Simulation summary

Within PET-OMat-S (machine-learned potential), a neutral antimony-on-indium antisite (site 1 of 6) in In₆P₂AsSb₃ (space group Pm) (24-atom supercell, elemental reference states) is found to have a defect formation energy of 1.14 eV.
Within r²SCAN+SOC, the (001) surface of Y5Bi4S (space group I4/m) (9.2 Å film) is found to have a work function of 3.39 eV.
Within LDA, NaCd₂InS₄ (100) (space group I4̄2m) (9.0 Å thick film) is found to have an electron affinity of 4.46 eV.
Within r²SCAN+SOC, ScIrAl₂ (001) (space group Cmcm) (10.5 Å thick film) is found to have a work function of 4.06 eV.
A neutral vacancy on the aluminum sublattice in AgCuAl₆ (space group Fm3̄m) (32-atom supercell, elemental reference states) was studied in MACE-MPA-0 (machine-learned potential), where its defect formation energy equals 0.22 eV.
Within HSE06, AuIn₂Sn₂Sb (112̄0) (space group R3̄m) (8.1 Å thick film) is found to have a theoretical band gap of 0.00 eV.
Within HISS, SrMg2CrN4 (space group Pmn21) (remark: doubtful) is found to have a mean electron mass of 2.09 m_e.
Within GGA-PBEsol, the (010) surface of CsRbPdSe2 (space group Imm2) (11.4 Å film) is found to have an electron affinity of 3.65 eV.
Within r²SCAN, the (11-20) surface of Cu4GaTe5 (space group R3m) (4.2 Å film) is found to have a mean distance to the nearest neighbour of 2.534 Å, a distance between the film's outermost nuclei of 2.992 Å and a shortest distance between two atoms of 2.454 Å.
Within r²SCAN, Hg substituting for B in BaSb2B2O7 (space group R32) (1 in 6) is found to have a substitution energy of 7.45 eV.
A neutral vacancy on the barium sublattice in Ba₄CaF₁₀ (space group I4/m) (cell size N_atoms = 30) was studied in r²SCAN, where its theoretical widest gap near the Fermi level equals 5.864 eV and its theoretical gap between filled and empty levels equals 0.881 eV.
A thin film exposing the (100) face of Mn₂Hg₅ (approximately 10 Å thick, with Cd on the outermost Hg sites) was studied in HSE06, where its net moment equals 1.22 μB/atom.
Titanium on the hafnium site (site 1 of 2) in Hf₄C₂AsTe (space group P6̄m2) (substitution level 1/16) was studied in GGA-PBEsol, where its substitution energy equals 0.29 eV.
Within GGA-PBEsol, a neutral Pt vacancy in La2RhPtZn4 (space group Amm2) (32-atom cell, from the pure elements) (remark: doubtful: it relaxed to a cell whose proportions differ from the given one's by over 8%) is found to have a defect formation energy of 2.05 eV.
Within GGA-PBEsol, Fe₂Ru₄InGa (space group P4/mmm) is found to have a net moment of 0.79 μB/atom.
Within HSE06, V₄Pt₅Au (110) (space group P4/mmm) (3.8 Å thick film) is found to have a density of states within about 0.2 eV of the Fermi level of 0.757 states/eV per atom.
A neutral cobalt-on-germanium antisite in MnCo₂Ge (space group P4/mmm) (cell size N_atoms = 32) was studied in PBEsol+DMFT, where its largest lasting moment of a d shell in the paramagnet equals 3.410 μB and its largest instantaneous moment of a d shell equals 3.588 μB.
Within GGA-PBEsol, inverse Heusler Mn₂CoGe (remark: doubtful) is found to have a reflectance at 589 nm of 66.32 %, a refractive index at 589 nm of 4.824, an extinction coefficient at 589 nm of 4.835, a refractive index at 193 nm of 1.721 and an extinction coefficient at 193 nm of 1.936.
Within HSE06, Ti₆Ru₅Ir (001) (space group Immm) (19.4 Å thick film) (remark: doubtful: it includes the strain energy of another functional's geometry) is found to have a surface energy of 2.84 J/m2.
Within LDA, a neutral H interstitial in Ag3In7Sn2 (space group P3m1) (36-atom cell, from the pure elements) (remark: doubtful: it includes the strain energy of another functional's geometry) is found to have a defect formation energy of 0.47 eV.
HfTa₂Si₂ (space group P4/mbm) was studied in HSE06, where its density of states within about 0.4 eV of the Fermi level equals 0.204 states/eV per atom.
Within GGA-PBEsol, sodium on the zirconium site (15-fold site) in Zr₃AlC (space group Cmcm) (substitution level 1/18) is found to have a substitution energy of 3.26 eV.
Cadmium on the gallium site in Rb₃GaF₆ (space group P1̄) (substitution level 1/4) was studied in r²SCAN+rVV10, where its net spin moment of the cell equals 1 μB and its largest spin moment on one atom equals 0.203 μB.
Within HSE06, the (010) surface of Ta2NiGe (space group P21/m) (3.6 Å film) (remark: doubtful: it includes the strain energy of another functional's geometry) is found to have a surface energy of 2.41 J/m2.
Within GGA-PBEsol, a neutral vacancy on the gallium sublattice (site 1 of 2) in In₂GaN₃ (space group R3) (24-atom supercell, elemental reference states) is found to have a defect formation energy of 7.43 eV.
WPt3Ag2 (space group P4/mmm) was studied in OFR2, where its theoretical band gap equals 0.00 eV.
BaCaPb₄ (space group Pnma) was studied in r²SCAN+SOC, where its volume equals 33.8 Å³/atom.
Within GGA-PBEsol, cubic perovskite SrFeO₃ (space group Pm3̄m) is found to have a density of states within about 0.4 eV of the Fermi level of 0.245 states/eV per atom, a spin polarisation near the Fermi level of -32.65 % and a largest spin moment on one atom of 2.656 μB. As measured, it has an ordered moment of 2.7 μB (cubic perovskite, for Fe, spiral order, near-stoichiometric oxygen).
A thin film exposing the (001) face of ZrTiSn (approximately 8 Å thick, indexed in the ordered unit cell, with Ga on the outermost Sn sites) was studied in HSE12, where its largest spin moment on one atom equals 1.081 μB.
TaNi6Cu5 (space group P2/m) was studied in SevenNet-l3i5 (machine-learned potential), where its bulk modulus equals 180 GPa.
Tin on the aluminum site in YSc₂Al (space group P4mm) (substitution level 1/8) was studied in r²SCAN, where its lattice constant a equals 3.378 Å, its lattice constant c equals 8.592 Å, its mean distance from the doped site to its 12 nearest neighbours equals 3.210 Å and its change in volume per atom equals 0.628 %.
Within SG4, a two-dimensional structure of SiAsS is found to have an electron affinity of 3.55 eV.